First-principles data

Crystal & Symmetry & System & Theory & Remark & Result \\
\hline
Cu2FeSnS4 & P-42m & neutral Sn interstitial, 32-atom cell & r2SCAN meta-GGA & - & near-Fermi-level density of states (DOS, window half-width ≈ 0.4 eV) 0.257 states/eV per atom; spin polarisation near the Fermi level -9.22 %; net spin magnetic moment per cell 0.946 Bohr magnetons; maximum local spin moment 3.287 Bohr magnetons \\
Cu4 Ti1 & I4/m & Mg substitutional on Ti, on 1 of 6 sublattice sites & r2SCAN meta-GGA & - & near-Fermi-level density of states (DOS, window half-width ≈ 0.4 eV) 0.330 states/eV per atom \\
Co1 La2 N1 Ni1 & P4/mmm & neutral Ni vacancy, supercell size: 30 atoms & DFT (PBEsol) & - & near-Fermi-level density of states (DOS, window half-width ≈ 0.4 eV) 0.668 states/eV per atom \\
Sc4SbP2S & Cmmm & - & DFT (PBEsol) & - & near-Fermi-level density of states (DOS, window half-width ≈ 0.4 eV) 0.295 states/eV per atom; polycrystalline shear modulus in the Voigt-Reuss-Hill approximation 60.32 GPa; Hill-averaged Young's modulus 149.5 GPa; maximum zone-centre vibrational frequency of the computational cell 324.1 cm^-1; mixing energy relative to Sc₄Sb₃S and Sc₄P₃S in the Cmmm structure 51.11 meV/atom; ν_VRH 0.239 \\
C4 O1 Zr8 & P-4m2 & - & HSE06 hybrid DFT & - & near-Fermi-level density of states (DOS, window half-width ≈ 0.4 eV) 0.365 states/eV per atom \\
Al2 Ca1 La1 Si2 & P-3m1 & - & OFR2 & - & near-Fermi-level density of states (DOS, window half-width ≈ 0.4 eV) 0.427 states/eV per atom \\
Cr3 Fe1 Nb2 & R-3m & Sc substitutional on Nb, on 1 of 8 sublattice sites & DFT (PBEsol) & - & near-Fermi-level density of states (DOS, window half-width ≈ 0.4 eV) 1.280 states/eV per atom; spin polarisation near the Fermi level 4.58 %; net spin magnetic moment per cell 3.094 Bohr magnetons; maximum local spin moment 0.894 Bohr magnetons \\
Au1 Mn1 Se4 & P2/m & Cd substitutional on Mn, 25% Cd-doped & r2SCAN meta-GGA & - & near-Fermi-level density of states (DOS, window half-width ≈ 0.4 eV) 0.359 states/eV per atom; spin polarisation near the Fermi level -6.54 %; net spin magnetic moment per cell 8.21 Bohr magnetons; maximum local spin moment 3.130 Bohr magnetons \\
Hf1 Ni2 Si2 & I4/mmm & La substitutional on Hf, on 1 of 5 sublattice sites & optPBE-vdW & - & near-Fermi-level density of states (DOS, window half-width ≈ 0.4 eV) 0.586 states/eV per atom \\
Cr1 Ir1 Ti2 & P4/mmm & Ag substitutional on Ir, on 1 of 8 sublattice sites & r2SCAN meta-GGA & doubtful: the cells may be in different spin or electronic states, so their differences needn't come from the stated change & near-Fermi-level density of states (DOS, window half-width ≈ 0.4 eV) 0.680 states/eV per atom; net spin magnetic moment per cell 6.469 Bohr magnetons \\
Al3 Co2 W3 & P-62m & - & SOGGA & - & near-Fermi-level density of states (DOS, window half-width ≈ 0.4 eV) 0.746 states/eV per atom \\
Hf1 P2 Pd2 & P-3m1 & neutral Hf antisite on the P site, supercell size: 30 atoms & DFT-LDA & - & near-Fermi-level density of states (DOS, window half-width ≈ 0.4 eV) 0.478 states/eV per atom \\
C5 Ta1 Ti5 & P-1 & - & PBEsol+U & - & near-Fermi-level density of states (DOS, window half-width ≈ 0.4 eV) 0.353 states/eV per atom \\
Au2 Ni1 Zn1 & P4/mmm & neutral Ni antisite on the Au site, supercell size: 32 atoms & r2SCAN meta-GGA & - & near-Fermi-level density of states (DOS, window half-width ≈ 0.4 eV) 0.502 states/eV per atom \\
Mg8LaAg4 & I4/mmm & Pb substituting for Ag, 25% Pb & r2SCAN+rVV10 & - & near-Fermi-level density of states (DOS, window half-width ≈ 0.4 eV) 0.391 states/eV per atom \\
Ag2 Au2 Sn1 & Cm & - & HSE06 hybrid DFT & - & near-Fermi-level density of states (DOS, window half-width ≈ 0.4 eV) 0.233 states/eV per atom; polycrystalline shear modulus in the Voigt-Reuss-Hill approximation 18.54 GPa; Hill-averaged Young's modulus 52.11 GPa; ν_VRH 0.405; speed of sound (longitudinal, polycrystalline) 2.997 km/s; polycrystalline shear wave velocity 1.197 km/s \\
Pt4 S1 Se4 Te3 & P1 & Fe substitutional on Pt (next to 1 S, 1 Se and 4 Te), on 1 of 8 sublattice sites & DFT-LDA & - & near-Fermi-level density of states (DOS, window half-width ≈ 0.4 eV) 0.410 states/eV per atom; spin polarisation near the Fermi level -17.19 %; net spin magnetic moment per cell 1.234 Bohr magnetons; maximum local spin moment 1.347 Bohr magnetons \\
Au6In & P4/mmm & - & MS0 & doubtful: the k-mesh, or the interpolation on it, may be too coarse & near-Fermi-level density of states (DOS, window half-width ≈ 0.4 eV) 0.320 states/eV per atom \\
Ge3 La2 O2 Sc4 & I4/mmm & - & HSE12s & - & near-Fermi-level density of states (DOS, window half-width ≈ 0.4 eV) 0.491 states/eV per atom \\
Au2 Np1 Si2 & I4/mmm & neutral Si antisite on the Au site, supercell size: 25 atoms & MS-B86bl & - & near-Fermi-level density of states (DOS, window half-width ≈ 0.4 eV) 1.126 states/eV per atom; spin polarisation near the Fermi level 70.52 %; net spin magnetic moment per cell 20.57 Bohr magnetons; maximum local spin moment 3.886 Bohr magnetons \\
Al3 Pd2 Y1 & P6/mmm & Ni substitutional on Al, on 1 of 18 sublattice sites & r2SCAN meta-GGA & - & near-Fermi-level density of states (DOS, window half-width ≈ 0.4 eV) 0.437 states/eV per atom \\
HfTi2N3 & P-1 & - & r2SCAN+SOC & - & near-Fermi-level density of states (DOS, window half-width ≈ 0.4 eV) 0.410 states/eV per atom \\
Ni3InSn2 & P6/mmm & - & r2SCAN meta-GGA & - & near-Fermi-level density of states (DOS, window half-width ≈ 0.4 eV) 0.413 states/eV per atom \\
As2 W1 & C2/m & neutral Au interstitial defect, supercell size: 36 atoms & r2SCAN meta-GGA & - & near-Fermi-level density of states (DOS, window half-width ≈ 0.4 eV) 0.350 states/eV per atom \\
Mo1 Ru5 & P-6m2 & Ni substitutional on Ru (site 4 of 6), 10% Ni-doped & DFT-LDA & - & near-Fermi-level density of states (DOS, window half-width ≈ 0.4 eV) 0.923 states/eV per atom \\
Hf2 Ni4 Si4 Ti1 & Immm & Co substitutional on Ni, on 1 of 12 sublattice sites & HSE06 hybrid DFT & - & near-Fermi-level density of states (DOS, window half-width ≈ 0.4 eV) 0.250 states/eV per atom \\
Ga1 Ir2 Y5 & Fmmm & Hg substitutional on Ga, on 1 of 4 sublattice sites & DFT-LDA & - & near-Fermi-level density of states (DOS, window half-width ≈ 0.4 eV) 0.948 states/eV per atom \\
Pt2 Si1 & P31m & - & r2SCAN meta-GGA & - & near-Fermi-level density of states (DOS, window half-width ≈ 0.4 eV) 0.203 states/eV per atom \\
Ti2As & Pnma & - & r2SCAN+SOC & - & near-Fermi-level density of states (DOS, window half-width ≈ 0.4 eV) 0.770 states/eV per atom \\
Ni2 Si3 & P6₃/mmc & Al substitutional on Ni, on 1 of 12 sublattice sites & BLYP & - & near-Fermi-level density of states (DOS, window half-width ≈ 0.4 eV) 0.283 states/eV per atom \\
CaCuO2 & P4/mmm & - & r2SCAN+D4 & - & near-Fermi-level density of states (DOS, window half-width ≈ 0.4 eV) 0.180 states/eV per atom \\
Au5 Cu3 Sn8 & P3m1 & - & DFT (PBEsol) & - & near-Fermi-level density of states (DOS, window half-width ≈ 0.4 eV) 0.341 states/eV per atom \\